Within r²SCAN+rVV10, C₁₀H₁₄S₂ [C2/c, #15] is found to have a formation energy of -0.07 eV/atom.
Within DFT-r2SCAN, Co₃HfSc₂ [P4/mmm, #123] is found to have a formation energy of -0.36 eV/atom.
Fe3Ni2Pd [Cmmm] was studied in DFT-r2SCAN, where its formation energy equals -0.09 eV/atom.
Cr₂ErSi₂ [I4/mmm, #139] was studied in DFT-r2SCAN, where its formation energy equals -0.56 eV/atom.
Within r²SCAN+rVV10, Sr₂SeAt₂ [P3̄m1, #164] is found to have a formation energy of -1.94 eV/atom.
ordered PtZn₂Ga₀.₅Al₀.₅ [P6̄m2, #187] was studied in DFT-r2SCAN, where its formation energy equals -0.52 eV/atom.
Within r²SCAN+rVV10, Ag₃KRb₂As₂ [R3̄m, #166] is found to have a formation energy of -0.40 eV/atom.
Within r²SCAN+rVV10, C₁₃H₁₂BrF₃O₂ [P2₁, #4] is found to have a formation energy of -0.38 eV/atom.
Sn₂Ag₂Mg₂Ba [R3̄m, #166] was studied in DFT-r2SCAN, where its formation energy equals -0.42 eV/atom.
Within DFT-r2SCAN, LuScO2 [R-3m] is found to have a formation energy of -3.14 eV/atom.
Within DFT-r2SCAN, IrScCa [P4/nmm, #129] is found to have a formation energy of -0.69 eV/atom.
ZnBe₄Pt₅ [P4/mmm, #123] was studied in DFT-r2SCAN, where its formation energy equals -0.76 eV/atom.
Within r²SCAN+rVV10, NaCaBiBr6 [P-31c] is found to have a formation energy of -1.52 eV/atom.
Within DFT-r2SCAN, Au₂VTa₂ [I4/mmm, #139] is found to have a formation energy of -0.15 eV/atom.
Within r²SCAN+U, VMg₂Tl₃F₉ [P3̄m1, #164] is found to have a formation energy of -2.93 eV/atom.
OsZr₆Cl₁₅ [Im3̄m, #229] was studied in r²SCAN+rVV10, where its formation energy equals -1.99 eV/atom.
Within DFT-r2SCAN, Fe3Co5 [R-3m] is found to have a formation energy of -0.15 eV/atom.
UCa₂Tl₂S₆ [C2/m, #12] was studied in r²SCAN+rVV10, where its formation energy equals -1.50 eV/atom.
GaZnCuF₆ [P3̄1c, #163] was studied in DFT-r2SCAN, where its formation energy equals -2.34 eV/atom.
Within r²SCAN+U, AgNiTc2O8 [C2/m] is found to have a formation energy of -1.37 eV/atom.
Within DFT-r2SCAN, Ni3Rh2Se8 [C2/m] is found to have a formation energy of -0.35 eV/atom.
Within r²SCAN+rVV10, MgK₂Br₆ [C2/m, #12] is found to have a formation energy of -1.37 eV/atom.
Be₂BaCl₆ [C2/c, #15] was studied in r²SCAN+rVV10, where its formation energy equals -2.09 eV/atom.
CrMoWTi [F4̄3m, #216] was studied in DFT-r2SCAN, where its formation energy equals 0.01 eV/atom.
RhNb₂Ti₅ [Fmm2, #42] was studied in DFT-r2SCAN, where its formation energy equals -0.16 eV/atom.
Within r²SCAN+rVV10, C18H12BrNO3 [P1] is found to have a formation energy of -0.04 eV/atom.
Within DFT-r2SCAN, P21/c clinopyroxene ScLiSi₂O₆ is found to have a formation energy of -3.17 eV/atom.
HgFr₂F₆ [Fm3̄m, #225] was studied in DFT-r2SCAN, where its formation energy equals -1.98 eV/atom.
Within DFT-r2SCAN, Sn₅Co₆B₂ [P6̄2m, #189] is found to have a formation energy of 0.00 eV/atom.
Within r²SCAN+rVV10, ordered TlIn₀.₅Ga₀.₅Te₂ [I4̄2m, #121] is found to have a formation energy of -0.46 eV/atom.
V12Sn3Si [Pmmm] was studied in DFT-r2SCAN, where its formation energy equals -0.20 eV/atom.
Cr₂WSi₆ [C222, #21] was studied in DFT-r2SCAN, where its formation energy equals -0.23 eV/atom.